First-principles data

We ran HSE06 on the vacancy-Nb pair (Va$_\text{O}$–Nb$_\text{Zr}$) in m-zirconium(IV) oxide (charge +2, spin 1/2, on the O site with 3 Zr at a mean 2.09 Å, about C1 symmetry, nucleus: Nb with 6 O at 1.93 to 2.24 Å, part of the defect and with the most spin) (remark: transition-metal guests' couplings missed their lab check; much of the isotropic part may be the PAW potential's error; the PAW potential put a test molecule's isotropic part far off; the orbital term is left out, and may be large) and found that its smallest-magnitude ⁹³Nb A-tensor eigenvalue is -86.8 MHz, its ⁹³Nb HFC principal value (middle in magnitude) is 165 MHz, its ⁹³Nb HFC principal value (largest in magnitude) is 195 MHz and its core-polarization contribution to the ⁹³Nb isotropic hyperfine coupling constant is -36.6 MHz.